Calculated properties

PBEsol on r2SCAN+rVV10 geometries run on a free-standing (101) film of 6 cation layers cut from tetragonal (P42/nmc) HfO2, indexed on a 3.6 × 3.6 × 5.2 Å cell, with 2 H2O taken up on each face, doped with 1 Ti for Hf per 45 Å² cell, dopants in the outermost cation layer at the face with the lower vacuum level before doping (remark: not checked against measurements; includes the doped film's leaving its phase) finished: solution energy E_sol referenced to rutile-phase TiO₂ and monoclinic HfO₂ = -0.320 eV per Ti